{"formula": "a-SiO2 slab with 4.1 surface OH per nm²", "case": "reaction O-H* + Ru(tmm)(CO)3 → O-Ru(CO)3(tmm·H)* (Ru(tmm)(CO)3 = tricarbonyl(trimethylenemethane)ruthenium) at a full inhibitor layer of trimethoxy(propyl)silane (bound by Si(nPr)(OMe)3 + H* → SiC5H13O2* + CH4O; 2.8 per nm²), less one molecule per cell,, 1.45 nm² supercell", "xc": "r2SCAN+rVV10", "remark": "an unconfirmed saddle; one patch of a glass that a learned potential made; the slab has a lower form", "reacting H-C distance at the transition state [Å]": 1.51, "reacting Ru-O distance at the transition state [Å]": 2.23, "reacting O-H distance at the transition state [Å]": 1.14, "reacting Ru-C distance at the transition state [Å]": 3.35}